## SrPt<sub>2</sub>Cu<sub>3</sub> (P6/mmm, No. 191)
r2SCAN results
volume per atom: 16.9 Å³/atom